Computed values

| Crystal | Symmetry | Theory | Remark | Result | measured |
|---|---|---|---|---|---|
| BiSc2SbO8 | P2 | r2SCAN+rVV10 | - | magnetic moment 0.00 μB per atom | - |
| Na2Th8(CN2)5N8 | No. 166 | PBE0 | - | electronic band gap at the PBE0 level 3.60 eV | - |
| zircon LuVO4 (310) surface | - | r2SCAN meta-GGA | - | surface energy γ 0.85 J/m^2 | - |
| Ho5Th3Ir2Al2 | No. 216 | r2SCAN meta-GGA | - | average energy of a set of vacancies 1.58 eV | - |
| MgZn3Te4 | P-43m | r2SCAN+rVV10 | - | modulus of elasticity in shear 21 GPa; Young's modulus of elasticity 54 GPa | - |
| Ba2PbTeO6 | No. 12 | r2SCAN+rVV10 | - | E_f -2.18 eV/atom | - |
| Ti3Al7 | No. 12 | DFT (PBEsol) | - | density 3.56 g/cm³; energy above the convex hull of competing phases 27 meV/atom; electronic density of states at the Fermi level N(EF) 0.49 per eV per atom | - |
| Zn24Se6S17 | No. 6 | r2SCAN meta-GGA | - | volume per atom 20.3 Å³/atom | - |
| Sr4Zn2Sb2S3 | P-3m1 | r2SCAN+rVV10 | - | E_f -1.61 eV/atom | - |
| YPb2Ge | No. 63 | DFT-LDA | - | density 9.54 g/cm³; energy above the convex hull of competing phases 60 meV/atom; electronic density of states at the Fermi level N(EF) 0.48 per eV per atom | - |
| MgCdSiS4 (121) surface | No. 82 | r2SCAN+rVV10 | - | surface energy γ 0.57 J/m^2 | - |
| La16CoTe15 | No. 229 | r2SCAN+rVV10 | - | volume per atom 33.5 Å³/atom | - |
| Li3Zn4NbS8 | No. 81 | HSE06 hybrid DFT | - | calculated smallest direct band-gap energy Eg,dir 2.21 eV | - |
| Zr5TaN6 (10-1) surface | No. 12 | r2SCAN meta-GGA | - | surface energy γ 1.50 J/m^2 | - |
| CsHf12N15 | P-62m | r2SCAN meta-GGA | - | modulus of elasticity in shear 43 GPa; Young's modulus of elasticity 112 GPa | - |
| LaTa3Se6 | No. 193 | r2SCAN+rVV10 | - | density 8.25 g/cm³; energy above the convex hull of competing phases 0 meV/atom; cohesive energy per atom 5.79 eV/atom | - |
| Co4Sc3Cr2V3O16 | No. 4 | r2SCAN meta-GGA | - | magnetic moment 0.00 μB per atom | - |
| Sc2S3 | C2/m | r2SCAN meta-GGA | - | magnetic moment 0.00 μB per atom | - |
| L11 PtCu (01-15) surface | No. 166 | r2SCAN meta-GGA | - | work function φ 4.99 eV | - |
| rock-salt VC (100) surface | - | r2SCAN meta-GGA | - | work function φ 4.28 eV | VC (Fm-3m): work function = 3.85 eV (298 K) |
| TiTa2N3 | P63/mmc | r2SCAN meta-GGA | - | maximum atomic magnetic moment μ_max 0.47 Bohr magnetons; Js 0.00 T; absolute value of the spin polarization at EF 0.00 %; energy of the lowest non-ferromagnetic order relative to the ferromagnetic state -9 meV per magnetic atom | - |
| β-Mg3As2 | - | HSE06 hybrid DFT | - | calculated smallest direct band-gap energy Eg,dir 1.73 eV; calculated E_gap with SO coupling 1.51 eV | Mg3As2 (cubic, Ia-3): band gap = 2.6 eV |
| Ni2CuAl3 | No. 65 | r2SCAN meta-GGA | - | E_f -0.54 eV/atom | - |
| HgZnSn2P4 (001) surface | No. 82 | r2SCAN meta-GGA | - | surface energy γ 0.71 J/m^2 | - |
| Sc6Ga2N | No. 225 | r2SCAN meta-GGA | the magnetic order is undecided | maximum atomic magnetic moment μ_max 0.08 Bohr magnetons; Js 0.08 T; absolute value of the spin polarization at EF 4 %; energy of the lowest non-ferromagnetic order relative to the ferromagnetic state 1 meV per magnetic atom | - |
| KBaPdTaO6 (110) surface | No. 216 | r2SCAN+rVV10 | - | surface energy γ 1.62 J/m^2 | - |
| HgAl2F6 | No. 227 | r2SCAN meta-GGA | - | magnetic moment 0.00 μB per atom | - |
| Mn4Ni6CuGe6 | No. 229 | r2SCAN meta-GGA | - | density 7.76 g/cm³; energy above the convex hull of competing phases 75 meV/atom; cohesive energy per atom 4.22 eV/atom; electronic density of states at the Fermi level N(EF) 0.45 per eV per atom | - |
| InN | No. 223 | G₀W₀@r2SCAN (with r2SCAN's spin-orbit coupling added) | - | calculated lowest direct G₀W₀ quasiparticle gap including SOC 0.69 eV; calculated offset of the smallest direct gap above the band gap in G0W0 with SOC 0.00 eV | - |
| BaLu2S4 | No. 63 | r2SCAN meta-GGA | - | calculated band gap 1.64 eV | - |
| NbAsS2 | No. 164 | r2SCAN meta-GGA | - | volume per atom 21.7 Å³/atom | - |
| Ti2VO6 | No. 136 | r2SCAN+U+rVV10 | - | magnetic moment 0.00 μB per atom | - |